Simulation summary

La3LuCr4C2Si4 (Amm2) | r2SCAN | mean distance from Lu to its nearest neighbour 2.318 Å